HfZrO4 [Pc], W on Hf's site next to a vacancy of Zr, polar orthorhombic phase, Hf and Zr in alternate (001) planes, charge -1, spin 1/2, about C1 symmetry / PBEsol on HSE06 geometries (remark: this charge is never the stable one) / summed spin population Σρ(Hf) 0.00 electrons / summed spin population Σρ(O) 1.01 electrons / summed spin population Σρ(W) 0.00 electrons / summed spin population Σρ(Zr) -0.01 electrons
the reaction Si3H8* + I* → SiH3SiH2SiH2* + HI* on Si-terminated Mo3Si(110) precovered with 5.9 I per nm², 1.35 nm² cell / harmonic transition-state theory on RPBE//rev-vdW-DF2 (remark: it may split as it lands; the layer rearranges into a higher form than its reference, and a lower one may exist) / lg(kf/s⁻¹) at 200 °C, site-normalised, unit coverages -16.7 / lg(kf/s⁻¹) at 300 °C, site-normalised, unit coverages -11.9 / lg(kf/s⁻¹) at 400 °C, site-normalised, unit coverages -8.5
reactant complex of the gas-phase abstraction Rh(MeCp)(chd) + Br → Rh(cyclo[C(CH2)CHCHCHCH])(chd) + HBr, doublet; chd: 1,3-cyclohexadiene / r2SCAN-D4//ωB97X-D3(BJ) (remark: not checked against measurements) / ΔH_298 with respect to the isolated reactants -119.2 kJ/mol
an extra B atom in amorphous Ti35Al15N50, relaxed from the largest voids, mean over sites / RPBE on r2SCAN geometries (remark: the same calculation in r2SCAN missed its lab check; a learned potential made the glass; the glass settled further at some sites; single hops understate the barrier to diffusion) / single-hop diffusion barrier, easiest hop 1.03 eV / E_sol(TS) of the lowest-barrier hop, ref. bulk B 1.66 eV
fcc Rh Σ9 (221)[1-10] symmetrical tilt grain boundary with Ag impurity, Rh substitutional site, 2.4 Å off the boundary plane, 1 solute/0.87 nm² / r²SCAN (remark: this method missed its lab check) / segregation energy from substitutional solution in bulk rhodium (negative when the solute is bound) -0.23 eV
monoclinic HfO2, Zr-F pair (ZrHf–FO), charge 0, spin 1/2, on the O site with 3 Hf at a mean 2.08 Å, about C1 symmetry, nucleus: Hf with 7 O at 2.05 to 2.28 Å, 3.57 Å from the atom with the most spin / HSE (remark: hardly checked against measurements for such a metal; the isotropic part lacks core polarization) / ¹⁷⁷Hf Fermi contact hyperfine interaction 8.69 MHz / axial part (A∥ − A_iso)/2 of the ¹⁷⁷Hf hyperfine tensor 0.32 MHz
galena (PbS), Br-on-S substitution (BrS), chemical potentials referenced to the elemental phases / HSE (remark: not checked against measurements) / formation energy ΔEf with the Fermi level at the center of the bandgap -0.28 eV / energetically most favorable charge state, Fermi level halfway between VBM and CBM 1 e / formation energy (charge +1, Fermi level at VBM) -0.68 eV
bare Mo(110) surface, surface Mo atom (bonded to 10 Mo, and to Si of the adsorbate; level with the adsorbate-free surface's top heavy atom; one of 2 alike) beside intact adsorbed SiF2, θ = 0.89 nm⁻² / r2SCAN on r2SCAN+rVV10 geometries / Bader effective charge of molybdenum in the ground state -0.03 e / Bader charge on Mo in the core-hole state, including the charge of the hole -0.51 e / difference between the highest and lowest initial-state Mo 3d5/2 shifts of like atoms 0.11 eV